First-principles data

When O₂ adsorbed on Ru(0001) with a precoverage of 2.9 PF₃ nm⁻² (supercell area of 1.02 nm²) is calculated with r2SCAN+rVV10//rev-vdW-DF2 (remark: the same calculation in rev-vdW-DF2 missed its lab check on clean surfaces; an adsorbed state may be short-lived), the Ead (negative = bound) is -2.18 eV.

We ran optB88-vdW//rev-vdW-DF2 on cyclo[CH2CH2CH2CH2CH2CH2CH2CH2] adsorbed on Ir(100) (remark: the same calculation in rev-vdW-DF2 missed its lab check) and found that its Ead (negative = bound) is -0.97 eV and its ΔEf [CH₄(g)/H₂(g) reference] is 4.49 eV.

When XeF₂ on clean GaN(101̄0) (not dissociated, surface concentration 1.01E14 cm-2) is calculated with HSE06-D3//r2SCAN+rVV10 (remark: not checked against measurements; at best metastable, as a reacted form is lower in r2SCAN+rVV10), the energy of adsorption, negative when adsorption is favorable is -0.89 eV.

We ran RPBE//rev-vdW-DF2 on (CH3)3CNH2 adsorbed on Rh(111) precovered with 1.3 hfac per nm² (1.57 nm² cell, hfac: hexafluoroacetylacetonate) (remark: the same calculation in rev-vdW-DF2 missed its lab check on clean surfaces) and found that its Ead (negative = bound) is -0.33 eV.

When MoI₄ adsorbed on B-precovered Mo(110) with 23.2 B atoms per nm² (supercell area of 1.12 nm²) is calculated with optB88-vdW//rev-vdW-DF2 (remark: the same calculation in rev-vdW-DF2 missed its lab check on clean surfaces), the Ead (negative = bound) is -4.00 eV.

We ran r2SCAN+rVV10 on CHF₃ on 1 ML CH₃-capped Si(111) (one CH₃ atop each top Si) (not dissociated, surface concentration 0.87E14 cm-2) (remark: not checked against measurements) and found that its energy of adsorption, negative when adsorption is favorable is -0.18 eV.

We ran optB88-vdW//rev-vdW-DF2 on Ni(PF₃)₄ adsorbed on (110)-oriented, Al/Ni-terminated NiAl after prior adsorption of 11.0 H atoms per nm² (supercell area of 1.64 nm²) (remark: the same calculation in rev-vdW-DF2 missed its lab check on clean surfaces) and found that its Ead (negative = bound) is -0.74 eV and its adsorption energy difference from the bare surface (positive if weaker) is -0.11 eV.